First-principles data

Formula; Space group; System; Method; Calculated lowest direct band-gap energy E_dir [eV]; Energy difference ΔE with respect to the unstrained lattice [meV per atom]; Average in-plane stress (tensile positive) [GPa]
tetragonal zircon BiVO4; I41/amd; +1.5% biaxial strain in the (001) plane; HISS; 4.551; 3.810; 2.776